{"compound": "C40 CrSi2", "space_group": "P6222", "system": "Br substituting for Si, 1 in 18", "method": "r2SCAN+rVV10", "remark": "doubtful: the moment doesn't fit the electron count, so bands are partly filled on this k-mesh", "net spin magnetic moment per cell [μ_B]": 1.148, "largest on-site spin moment [μ_B]": 0.711}
{"compound": "Cr3Si", "space_group": "Pm-3n", "system": "Nb substituting for Si, 1 in 8", "method": "MS1", "density of states within about 0.4 eV of the Fermi energy [states/eV per atom]": 0.697}